Task: estimate the r2SCAN+D3(BJ)-ATM result for RbAgZnS2 (C2/c) (remark: doubtful: it includes the strain energy of another functional's geometry).
Answer: heat of formation -0.90 eV per atom

Q: What does r2SCAN+rVV10 give for Cs6H4IBr (C2/m)?
A: The heat of formation is -0.87 eV per atom.

Q: What does DFT (PBEsol) give for Ni2Al3 (I4/mmm)?
A: The heat of formation is -0.52 eV per atom.
When Ni2Al3 (δ, P-3m1) is measured, the formation enthalpy is -283 kJ/mol (298 K).

Task: estimate the optB88-vdW result for InSnCu4 (F-43m).
Answer: heat of formation 0.03 eV per atom

Q: What does DFT (LDA) give for CsTlO2 (R-3m)?
A: The heat of formation is -1.23 eV per atom.

Q: What does DFT (LDA) give for ZnPd5Al4 (P4/mmm)?
A: The heat of formation is -0.86 eV per atom.

Task: estimate the DFT (PBEsol) result for Ga3AlP4 (P3m1).
Answer: heat of formation -0.44 eV per atom

Q: What does DFT (PBEsol) give for KBaGaO3 (C2/m)?
A: The heat of formation is -1.96 eV per atom.